FeAlGe [P4/nmm]; r2SCAN; energy of formation: -0.07 eV per atom